We ran r2SCAN on RhPd2In3 in P4/mmm and found that its bulk modulus B0 is 144 GPa.

When γ′-GaSe in R-3m is calculated with r2SCAN+SOC, the ratio of a-axis electrical conductivity to relaxation time at 600 K without doping is 9.8e-06 ×10¹⁸ per Ω m s and the intrinsic σ/τ along c at 600 K is 1.8e-05 ×10¹⁸ per Ω m s.

We ran r2SCAN+SOC on CoPd2S2 in Ibam and found that its local orbital moment on Co with [0.07 1 0.48] as the spin quantisation axis is 0.009 Bohr magnetons, its local orbital moment on Pd with [0.07 1 0.48] as the spin quantisation axis is -0.001 Bohr magnetons, its local orbital moment on Co with [0.10 −0.12 1] as the spin quantisation axis is 0.024 Bohr magnetons and its local orbital moment on Pd with [0.10 −0.12 1] as the spin quantisation axis is 0.004 Bohr magnetons.

When C_N in SrWON2 in P1 (at (1.0, 0.03, 0.5), Wyckoff 1a) is calculated with r2SCAN with HSE06 band edges, the number of unpaired electrons in the +1 charge state is 2.

When Cu2CdSiTe2S2 in Fmm2 is calculated with r2SCAN, the root mean square displacement (RMSD) of S along the crystallographic a axis at 298 K is 0.102 Å, the root-mean-square displacement of sulfur atoms along b at 298 K is 0.104 Å and the S c-axis RMS displacement at 298 K is 0.104 Å.

When Au-197 Mossbauer data on LaRhAu in P2_1/c is calculated with r2SCAN, the electric quadrupole splitting at the gold nucleus is 2.78 mm/s, the zz component of the Au electric-field-gradient tensor in its principal axis system is 24.3 ×10²¹ V/m² and the (Vxx − Vyy)/Vzz at the Au site is 0.69.

We ran r2SCAN+SOC on holes in NaSr2IO6 in P2_1/c (remark: The holes are so heavy that they may hop rather than move in bands, which the calculation assumes) and found that its maximum S²σ/τ at 300 K is 10 ×10¹⁰ W/(m K² s), its maximum S²σ/τ at 600 K is 10 ×10¹⁰ W/(m K² s) and its maximum S²σ/τ at 900 K is 10 ×10¹⁰ W/(m K² s).

We ran r2SCAN on BaRhAsF in P4/nmm and found that its lowest bare plasma energy over all polarisations is 0.12 eV.